Computed values

According to rev-vdW-DF2, the band of the Si-O stretch of OH bonded to Si (mixed with the bend of OH bonded to Si; the lower in wavenumber of 2 such; one mode per cell) at the reacting site after the step O-MoCl4* + BEt3 → O-MoEtCl3* + BEt2Cl (earlier: MoCl5 binds at O-H and loses Cl as HCl) on α-cristobalite SiO2(101) surface with 4.9 single silanol groups per nm² (1.6 nm² cell) (remark: the product may have lower forms) has a mean length of the stretching bonds of 1.641 Å.